formula & symmetry & case & method & remark & result & measured \\
\hline
orthorhombic CrAl$_{2}$ & No. 62 & spins ferromagnetic & SOGGA & - & electronic DOS in a window of about ±0.4 eV centered on the Fermi energy 0.553 states/eV per atom; degree of spin polarisation around E$_{F}$ -9.10 %; maximum spin magnetic moment on a single atom 1.540 Bohr magnetons & - \\
monoclinic K$_{2}$Li$_{2}$HfS$_{4}$ & No. 12 & +3.38% shear strain between [010] and [001] & HSE06 & doubtful & directionally averaged hole effective mass (harmonic mean) 0.723 mₑ & - \\
La3In4Ge2 & C2/m & - & PBEsol & - & electronic DOS in a window of about ±0.2 eV centered on the Fermi energy 0.405 states/eV per atom & - \\
trigonal Ag$_{2}$SnSTe$_{2}$ & No. 156 & - & HSE06 & - & electronic DOS in a window of about ±0.2 eV centered on the Fermi energy 0.509 states/eV per atom & - \\
inverse perovskite Sr$_{3}$GeO & No. 62 & +2.4% uniaxial strain along [010], other dimensions held & r2SCAN & - & energy relative to the unstrained structure 4.173 meV/atom; applied uniaxial stress (σ > 0 for tension) 2.169 GPa & - \\
2H-WSe$_{2}$ & No. 194 & +1.12% shear strain between [1-100] and [11-20] & rev-vdW-DF2 & doubtful & m$_{e}$* 0.48 mₑ & - \\
AuPd4 & Immm & - & EAM (force field) & - & θ$_{D}$^el 238.7 K & - \\
orthorhombic BaTiO$_{3}$ & No. 38 & +5.4% shear strain between [001] and [010] & r2SCAN & doubtful & m$_{e}$* 0.68 mₑ & BaTiO3 (P4mm): electron mass = 6.5 m_e (n-type) \\
hexagonal BiSF & No. 186 & on the lattice of BiSeF & r²SCAN+D3(BJ) & - & directionally averaged hole effective mass (harmonic mean) 0.842 mₑ; G$_{H}$ 12.47 GPa; Hill Young's modulus E$_{H}$ 31.22 GPa; elastic stiffness c11 93.27 GPa; elastic stiffness c12 28.30 GPa & - \\
orthorhombic TiTaCu$_{5}$Pt & No. 25 & -2.4% biaxial strain in the (001) plane & HSE06 & - & calculated band gap 0.00 eV & - \\
MnGe2 & I4/mcm & - & PBEsol & - & cell volume per atom 14.1 Å3/atom & - \\
InBiSb2S3Te3 & Cm & Cm order with 100% unlike pairs & vdW-DF3-opt1 & - & directionally averaged hole effective mass (harmonic mean) 0.305 mₑ & - \\
Fe & R-3m & - & OFR2 & - & electronic DOS in a window of about ±0.2 eV centered on the Fermi energy 1.299 states/eV per atom; Fermi velocity averaged over the Fermi surface 3.068 10⁵ m/s & - \\
tetragonal Cd$_{4}$Ag$_{5}$ & No. 139 & - & SevenNet-0 (machine-learned potential) & - & bulk elastic modulus 73 GPa & - \\
tetragonal Ba$_{2}$BiVN$_{4}$ & No. 99 & at 16 GPa & PET-OMat-S (machine-learned potential) & - & cell volume per atom 16.1 Å3/atom & - \\
monoclinic Pb$_{2}$SnZnTe$_{4}$ & No. 6 & - & HSE06 & - & formation energy -0.34 eV/atom & - \\